According to harmonic transition-state theory on rev-vdW-DF2, the reaction Ru(chd)(CO)3* + O* → Ru(CO)3* + cyclo[CH(O)CH2CH2CHCHCH]* on Ru(10-15) precovered with 5.9 O per nm² (1.69 nm² cell, chd: 1,3-cyclohexadiene) (remark: this method missed its lab check on clean surfaces' barriers; a ligand is bound by another atom than usual; the layer rearranges into a higher form than its reference, and a lower one may exist; an adsorbed state may be short-lived; the barrier may be far too high, as the path may not begin at the reactant's lowest pose; the search may have missed a lower arrangement of the layer; only an estimate, as no saddle converged; may be too fast, as any rise to the separated fragments isn't counted) has a log10 of the forward reaction rate per site in s⁻¹ at unit coverages and 200 °C of -6.4, a log10 of the forward reaction rate per site in s⁻¹ at unit coverages and 300 °C of -2.8 and a log10 of the forward reaction rate per site in s⁻¹ at unit coverages and 400 °C of -0.3.
According to harmonic transition-state theory on RPBE//rev-vdW-DF2, CH₃CH₂CH₃* → CH₃CHCH₃* + H* on the Al-terminated NiAl(100) surface (remark: the reactant is unbound in this method, so this means little) has a log10 of the forward rate constant in s⁻¹ at 200 °C of 0.6, a log10 of the forward rate constant in s⁻¹ at 300 °C of 2.5 and a log10 of the forward rate constant in s⁻¹ at 400 °C of 3.9.
According to harmonic transition-state theory on r2SCAN+rVV10//rev-vdW-DF2, the reaction Cu(P(CH3)3)(acac)* → Cu(P(CH3)3)* + acac* on Al-terminated θ-CuAl2(001) precovered with 15.9 Al per nm² (1.83 nm² cell, acac: acetylacetonate) (remark: the same calculation in rev-vdW-DF2 missed its lab check on clean surfaces' barriers; an adsorbed state may be short-lived; the saddle has no imaginary mode on a rigid slab; may be too fast, as any rise to the separated fragments isn't counted) has a log10 of the forward rate constant in s⁻¹ at 200 °C of 11.7, a log10 of the forward rate constant in s⁻¹ at 300 °C of 12.2 and a log10 of the forward rate constant in s⁻¹ at 400 °C of 12.5.
According to harmonic transition-state theory on optB88-vdW//rev-vdW-DF2, the reaction Zr(C₂H₅)Br₃(a) + H(a) → ZrBr₃(a) + C₂H₆(a) on Al-terminated (110) D0₂₃-ZrAl₃ (remark: the same calculation in rev-vdW-DF2 missed its lab check on barriers) has a log10 of the forward reaction rate per site in s⁻¹ at unit coverages and 200 °C of 4.8, a log10 of the forward reaction rate per site in s⁻¹ at unit coverages and 300 °C of 6.4, a log10 of the forward reaction rate per site in s⁻¹ at unit coverages and 400 °C of 7.4 and a log10 of the reverse rate coefficient in s⁻¹ per surface site at 300 °C, for unit coverages of the reacting species of 6.2.
According to harmonic transition-state theory on optB88-vdW//rev-vdW-DF2, the reaction cyclo[CH(SiCl₃)CHCHCHCH]* → cyclo[CH(SiCl₂)CHCHCHCH]* + Cl* on Si-terminated ZrSi₂(021) (axes c < a < b) (remark: the same calculation in rev-vdW-DF2 missed its lab check on barriers; DFT didn't follow the whole path) has a log10 of the forward rate constant in s⁻¹ at 200 °C of -0.9, a log10 of the forward rate constant in s⁻¹ at 300 °C of 1.4, a log10 of the forward rate constant in s⁻¹ at 400 °C of 3.0, a log10 of the reverse rate coefficient in s⁻¹ per surface site at 300 °C, for unit coverages of the reacting species of -5.2 and a log10 of the reaction probability per incident gas molecule at 300 °C of -4.8.
At the harmonic transition-state theory on rev-vdW-DF2 level, the reaction Hf(HBr)(NH2)Br2* → Hf(NH2)Br2* + HBr* on Hf/N-terminated HfN(100) (remark: this method missed its lab check on barriers; a structure isn't fully relaxed; a bond is so stretched that an adsorbate may be little more than its pieces; freeing the products takes more than this barrier; the barrier may be far too high, as the path may not begin at the reactant's lowest pose; only an estimate, as no saddle converged; a reactant or product has no intact minimum) shows a log10 of the forward rate constant in s⁻¹ at 200 °C of 7.2, a log10 of the forward rate constant in s⁻¹ at 300 °C of 8.1 and a log10 of the forward rate constant in s⁻¹ at 400 °C of 8.7.
According to harmonic transition-state theory on RPBE//rev-vdW-DF2, the reaction Rh(CH2CHCHCH2)(Cp)* → Rh(cyclo[CCHCHCHCH])(CH2CHCHCH2)* + H* on Rh(211) precovered with 11.2 H per nm² (1.78 nm² cell) (remark: may be too fast, as any rise to the separated fragments isn't counted) has a log10 of the forward rate constant in s⁻¹ at 200 °C of 7.3, a log10 of the forward rate constant in s⁻¹ at 300 °C of 8.3, a log10 of the forward rate constant in s⁻¹ at 400 °C of 9.0 and a log₁₀ of the reaction probability per gas-surface collision at 300 °C, without blocking by the layer of -9.8.
At the harmonic transition-state theory on RPBE//rev-vdW-DF2 level, boron-assisted abstraction MoO₂F₂* + B* → MoO₂F* + BF* on Mo(110) precovered with 23.2 B per nm² (1.12 nm² cell) (remark: may be too fast, as any rise to the separated fragments isn't counted) shows a log10 of the forward reaction rate per site in s⁻¹ at unit coverages and 200 °C of -0.2, a log10 of the forward reaction rate per site in s⁻¹ at unit coverages and 300 °C of 2.0 and a log10 of the forward reaction rate per site in s⁻¹ at unit coverages and 400 °C of 3.6.
At the harmonic transition-state theory on r2SCAN+rVV10//rev-vdW-DF2 level, the surface reaction Al(N(CH₃)₂)(C5H5)* → Al(N(CH₃)₂)* + C5H5* on RuAl(110) (Al/Ru termination) (remark: the same calculation in rev-vdW-DF2 missed its lab check on barriers; an adsorbate's ring lies on the surface, and has nearly left its metal; the slab's lower magnetic state isn't used) shows a log10 of the forward rate constant in s⁻¹ at 200 °C of 10.5, a log10 of the forward rate constant in s⁻¹ at 300 °C of 11.3 and a log10 of the forward rate constant in s⁻¹ at 400 °C of 11.9.
According to harmonic transition-state theory on r2SCAN+rVV10//rev-vdW-DF2, CHCCHCHCO* → CHCHCCH* + CO* on Pt(111) (remark: the same calculation in rev-vdW-DF2 missed its lab check on barriers) has a log10 of the forward rate constant in s⁻¹ at 200 °C of 5.7, a log10 of the forward rate constant in s⁻¹ at 300 °C of 7.1, a log10 of the forward rate constant in s⁻¹ at 400 °C of 8.1 and a log10 of the reverse rate coefficient in s⁻¹ per surface site at 300 °C, for unit coverages of the reacting species of 1.2.
According to harmonic transition-state theory on r2SCAN+rVV10//rev-vdW-DF2, SiClCH₂CHCH₂* → SiCH₂CHCH₂* + Cl* on the Ni/Si-terminated NiSi(010) surface (lattice parameters b < a < c) (remark: the same calculation in rev-vdW-DF2 missed its lab check on barriers) has a log10 of the forward rate constant in s⁻¹ at 200 °C of 9.3, a log10 of the forward rate constant in s⁻¹ at 300 °C of 9.9, a log10 of the forward rate constant in s⁻¹ at 400 °C of 10.3 and a log10 of the reverse rate coefficient in s⁻¹ per surface site at 300 °C, for unit coverages of the reacting species of 9.7.
At the harmonic transition-state theory on r2SCAN+rVV10//rev-vdW-DF2 level, the reaction CH3CH2OH* → CH3CHOH* + H* on Ir(111) precovered with 7.8 Cl per nm² (1.03 nm² cell) (remark: the same calculation in rev-vdW-DF2 missed its lab check on clean surfaces' barriers; the layer rearranges into a higher form than its reference, and a lower one may exist; the search may have missed a lower arrangement of the layer; the barrier may be too low, as DFT didn't follow the whole path) shows a log10 of the forward rate constant in s⁻¹ at 200 °C of 1.9, a log10 of the forward rate constant in s⁻¹ at 300 °C of 3.8 and a log10 of the forward rate constant in s⁻¹ at 400 °C of 5.1.